Calculated properties

When the gas-phase protolysis YCl3 + (CH3)3CNH2 → Y((CH3)3CNH)Cl2 + HCl is calculated with ωB97X-D3(BJ), the S(products) − S(reactants) at 298 K and 1 bar is -13.1 J/(mol K) and the ZPE correction to ΔH_rxn is -14.3 kJ/mol.
When an adsorbed S atom on the Ru(10-10) surface (1.4 sulfur atoms per square nanometre, energetically most favourable site) is calculated with r2SCAN+rVV10 on rescaled rev-vdW-DF2 geometries (remark: the same calculation in rev-vdW-DF2 missed its lab check on pure metals), the ΔE_ads for H2S(g) + * → S* + H2(g) (negative if exothermic) is -2.89 eV.
When gaseous SOBr2 (name: thionyl bromide) is calculated with binary-encounter-Bethe (BEB) theory on G0W0 levels//ωB97X-D3(BJ) (remark: this method missed its lab check), the peak value of the total electron ionisation cross-section Q_ion is 12.8 Å².
When the reaction N-H* + ScCp3 → N-Sc(C5H5)2* + CpH (first ligand exchange) on β-Si3N4(0001) (NH2: 6.0/nm², NH: 6.0/nm²) (1.50 nm² supercell) is calculated with RPBE//r2SCAN+rVV10 (remark: not checked against measurements), the reaction energy with reactants and products at infinite separation is 0.76 eV, the E_rxn at the preferred site among those considered (non-interacting reactants to non-interacting products) is 0.67 eV, the reaction energy from isolated reactants to adsorbed products (before desorption) is 0.99 eV and the ΔE for desorption of the volatile product is -0.24 eV.
When an O atom (bonded to 3 Ga; 3.36 Å from the defect) at interstitial H (charge -1; as H on metal; nearest metals Ga at 1.7 Å, Ga at 1.9 Å, In at 3.3 Å, Ga at 3.4 Å and Ga at 3.4 Å) in amorphous indium-gallium oxide (1:2 In:Ga) is calculated with DFT (r2SCAN) (remark: such values missed their lab check; a learned potential made the glass; usually not the lowest form at this charge), the nuclear quadrupole coupling constant C_Q of ¹⁷O is 6.79 MHz and the asymmetry parameter η of the electric field gradient tensor is 0.25.
When the reaction Rh(EtCp)(cod)* + O* → Rh(cyclo[CCH2CH2CHCHCH2CH2CH])(EtCp)* + OH* on Rh(100) (cod: 1,5-cyclooctadiene) is calculated with harmonic transition-state theory on RPBE//rev-vdW-DF2 (remark: an adsorbed state has a lower form, perhaps behind a barrier), the lg(k_f/s⁻¹) at 200 °C, site-normalised, unit coverages is 0.4, the lg(k_f/s⁻¹) at 300 °C, site-normalised, unit coverages is 2.5 and the lg(k_f/s⁻¹) at 400 °C, site-normalised, unit coverages is 3.9.
When a Ti atom (in I2Ti; bonded to 2 I, and to 2 O of the surface) of the adsorbed product of the step O-H* + O-TiI3* → (O)2TiI2* + HI (earlier: TiI4 binds at O-H and loses I as HI) on amorphous SiO2 with a surface OH density of 4.1 nm⁻² (coverage 0.69 × 10¹⁴ cm⁻²) is calculated with r2SCAN ΔSCF on r2SCAN+rVV10 geometries (remark: not checked against measurements; one small patch, and a learned potential made the glass; the surface is metastable, as it has a lower form; the product may have lower forms; less sure for a transition metal in a compound), the core-level Ti 2p3/2 binding-energy shift (relative to Ti bonded to 4 I in gaseous titanium tetraiodide) is 0.23 eV, the initial-state part of the Ti 2p3/2 shift (relative to Ti bonded to 4 I in gaseous titanium tetraiodide) is 0.26 eV and the final-state (screening) part of the Ti 2p3/2 shift (relative to Ti bonded to 4 I in gaseous titanium tetraiodide) is -0.03 eV.
When a silicon substitutional on gallium in cubic Ga7AlAs8 [F-43m, No. 216] (ordered compound, not a random alloy, Wyckoff site 4a, 4 × As at d_avg = 2.46 Å) is calculated with DD-RSH-CAM, the Si–As nearest-neighbour bond length for charge +1 is 2.38 Å, the silicon displacement from the lattice site in the +1 charge state is 0.00 Å, the Si–As nearest-neighbour bond length for charge 0 is 2.39 Å and the silicon displacement from the lattice site in the 0 charge state is 0.06 Å.
When an H atom (neighbours Zn at 1.78 Å (which has 3 O), Zn at 1.79 Å (3 O), Zn at 1.92 Å (3 O); nearest O at 2.92 and 2.93 Å) at an O vacancy holding two H (charge 0; as two H on metals; the missing O was bonded to 4 Zn; nearest metals Zn at 1.6 Å, Zn at 2.1 Å, Zn at 2.1 Å, Zn at 2.7 Å and Zn at 3.5 Å) in amorphous Ga-Zn oxide (Ga:Zn = 1:5) is calculated with DFT (r2SCAN) (remark: such values missed their lab check, which had only other elements; a learned potential made the glass; includes a lasting rearrangement of the glass), the quadrupolar coupling C_Q(²H) is -0.039 MHz and the asymmetry parameter η of the electric field gradient tensor is 0.70.
We ran HSE06-D3(BJ) on the band of the antisymmetric C-H stretch of CH3 bonded to N (the highest in wavenumber of 3 such; one mode per cell) at the reacting site after the step Hf(NMe2)4 → Hf(NMe2)3* + NMe2* on uncovered AlN(10-10) (cell area 0.9 nm²) (remark: the product may have lower forms) and found that its harmonic vibrational frequency is 3135 cm⁻¹.
When a fluorine–titanium defect pair (F_i–Ti_Si) in 4H-silicon carbide (4H polytype, charge 0, spin 1/2, on the quasi-cubic site of Si, about Cs symmetry, nucleus: Si with 4 C at 1.83 to 1.91 Å, 3.23 Å from the atom with the most spin, mean of 2 alike) is calculated with hybrid DFT (HSE06) (remark: this charge is never the stable one), the ∫(ρ↑ − ρ↓) dV over the atom's Voronoi cell is 0.006 electrons, the PAW-sphere s spin population of the atom is 0.002 electrons and the p-orbital spin population in the atom's PAW sphere is 0.002 electrons.
When substitutional C at a Si site of the coincidence interface joining Si-terminated NiSi2(111) to N-terminated TiN(111) (areal solute density 1/0.88 nm⁻², commensurate 7:12 surface cells, θ = 10.9°, ε(TiN) = -2.8%, -2.8%) is calculated with DFT (r2SCAN) (remark: this method missed its lab check; an idealized interface, with no sites tried inside the TiN; the fracture surfaces are metastable; the conductor would break within itself first), the Δ(2γ_int) per solute atom in the Rice-Wang model, solute on the NiSi2 fracture surface (negative = embrittling) is -1.20 eV and the ΔW_sep (solute on the NiSi2 fracture surface) is -0.22 J/m^2.